First-principles data

## Ag3AlIn2Te6 in C2
DFT (r2SCAN) results
remark: without LO-TO splitting
ω_max(Γ): 307 cm^-1

## AlBIn₂Sb₄ in P-42m
DFT (r2SCAN) results
atomic volume: 29 Å³/atom

## Rb2GaH5 in I4mm
hybrid DFT (HSE06) results
atomic volume: 19 Å³/atom

## Cs3RbAu2P2 in Pm
hybrid DFT (HSE06) results
E_form: -0.5 eV/atom

## CuPt-type GaInP₂
PBEsol on HSE06 bands + spin-orbit coupling results
μ_n (directional avg., T = 300 K): 2450 cm2/V·s
in-plane (basal) electron mobility at 300 K: 2663 cm2/V·s
c-axis component of the electron mobility tensor at 300 K: 2024 cm2/V·s
average in-plane electron mobility at 300 K (strain plane): 2344 cm2/V·s
electron mobility μ_e normal to the strain plane at 300 K: 2663 cm2/V·s
directionally averaged hole mobility at 300 K: 217.2 cm2/V·s
experimental value: Ga0.5In0.5P (alloy, F-43m): electron mobility 3000 cm²/(V s) (2e+15 carriers per cm³, 300 K, undoped, n-type), electron mobility 3000 cm²/(V s) (2e+15 carriers per cm³, 300 K, n-type, undoped), hole mobility 40 cm²/(V s) (1e+18 carriers per cm³, 300 K, p-type, Zn-doped)

## CuAl2-type AgIn₂
DFT (PBEsol) results
remark: doubtful: the k-mesh, or the interpolation on it, may be too coarse; without LO-TO splitting
ω_max(Γ): 173 cm^-1

## AlN₂Sc in C2/m
PET-OMat-S (machine-learned potential) results
E_form: -1.5 eV/atom

## TiCuSiP in P4/nmm
DFT (PBEsol) results
remark: without LO-TO splitting
ω_max(Γ): 403 cm^-1